Compound & System & Method & Remark & Result \\
\hline
diffusive transport of sulfur along the Ir(111)/TiN(111) coincidence interface (TiN terminated by Ti) & surface cell ratio 16:13, misorientation 13.9°, ε1 = 0.8% and ε2 = 0.8% in TiN & RPBE & the same calculation in r2SCAN missed its lab check; an idealized interface & diffusion barrier of the S_IrV_Ir pair along [1̄01] 3.08 eV; diffusion barrier of the S_IrV_Ir pair along [12̄1] 3.08 eV; energy barrier for S interstitial or interstitialcy migration along [1̄01] 2.22 eV; energy barrier for S interstitial or interstitialcy migration along [12̄1] 2.22 eV \\
S diffusion along the Σ9 (114)[1-10] symmetric tilt grain boundary in fcc Ir & - & RPBE & the same calculation in r2SCAN missed its lab check & diffusion barrier of the S_IrV_Ir pair along [11̄0] 1.35 eV; diffusion barrier of the S_IrV_Ir pair along [221̄] 2.49 eV; energy barrier for S interstitial or interstitialcy migration along [11̄0] 0.80 eV; energy barrier for S interstitial or interstitialcy migration along [221̄] 3.16 eV \\